- Si(100)-(2×1), with one Cl on each dimer atom, reaction Cl* + Hf(NEtMe)4 → NEtMe* + HfCl(NEtMe)3 (Hf(NEtMe)4 = tetrakis(ethylmethylamido)hafnium), 1.18 nm² cell: rev-vdW-DF2//r²SCAN+rVV10 (remark: not checked against measurements; the gaseous product is hardly bound there) reaction energy (from the separated reactants to the adsorbed products) 0.35 eV
- clean Co(0001) surface, reaction Hf(OiPr)4 → Hf(OiPr)3* + OiPr* (Hf(OiPr)4 = tetraisopropoxohafnium), 1.47 nm² periodic slab model: r²SCAN+rVV10 (remark: not checked against measurements) reaction energy (from the separated reactants to the adsorbed products, with the surface annealed) -2.78 eV